Simulation summary

r2SCAN+D3(BJ) predicts that orthorhombic CIN in Pmmn, #59 (remark: doubtful: it relaxed to a cell whose proportions differ from the given one's by over 8%) has an E_f of 0.4 eV/atom. Experiment gives CIN (R3m) a formation enthalpy of 166.2 kJ/mol (298 K).
DFT (LDA) predicts that rhombohedral potassium cyanide in R3m, #160 (under 20 GPa) has an electron effective mass m* of 0.59 mₑ.
DFT (r2SCAN) predicts that tetragonal Ba2TaO4 in I4/mmm, #139 (-1.6% uniaxial deformation along [001]) has a DOS within ~0.2 eV of E_F of 0.289 states/eV per atom, an elastic strain energy of 2.457 meV/atom and a uniaxial normal stress (compression negative) of -3.167 GPa.
DFT (LDA) predicts that tetragonal YAlO2S in P4mm, #99 ((001) plane strained biaxially by -1.2%) has an elastic strain energy of 4.385 meV/atom and a ⟨σ_∥⟩ (tension positive) of -4.174 GPa.